Computed values

the reaction Ru(dmbd)(CO)3* → Ru(CH3C(CH2)C(CH2)CH2)(CO)3* + H* on Al-terminated RuAl(100) precovered with 14.9 Al per nm² (1.61 nm² cell, dmbd: 2,3-dimethylbutadiene) was studied in optB88-vdW//rev-vdW-DF2 (remark: the same calculation in rev-vdW-DF2 missed its lab check on clean surfaces' barriers; the surface itself rearranges; an adsorbed state may be short-lived; the barrier may be far too high, as the path may not begin at the reactant's lowest pose; the layer is metastable; DFT didn't follow the whole path), where its barrier height from the adsorbed reactant to the transition state equals 1.54 eV.
Within optB88-vdW//rev-vdW-DF2, the reaction Rh(hfac)(CO)2* → Rh(CO)2* + hfac* on Rh(111) precovered with 4.5 C2H5 per nm² (1.57 nm² cell, hfac: hexafluoroacetylacetonate) (remark: the same calculation in rev-vdW-DF2 missed its lab check on clean surfaces' barriers) is found to have a barrier height from the adsorbed reactant to the transition state of 2.06 eV, a transition-state energy referenced to the vapour-phase reactant of -0.35 eV and a coverage-induced shift of the transition-state energy from its clean-surface value, both relative to the gas phase of 2.17 eV.
the reaction (EtCp)* → cyclo[C(CH2CH2)CHCHCHCH]* + H* on Ir(100) was studied in optB88-vdW//rev-vdW-DF2 (remark: the same calculation in rev-vdW-DF2 missed its lab check), where its barrier height from the adsorbed reactant to the transition state equals 0.55 eV.
the dissociation of adsorbed MoO2Cl2 into adsorbed MoO2Cl and Cl on Si-precovered Mo(321) (5.4 Si atoms per nm²) (in-plane cell area 1.11 nm²) was studied in r²SCAN+rVV10//rev-vdW-DF2 (remark: the same calculation in rev-vdW-DF2 missed its lab check on clean surfaces' barriers; it may split as it lands; the barrier may be too high, as the path starts above the reactants' lowest state), where its barrier height from the adsorbed reactant to the transition state equals 0.71 eV.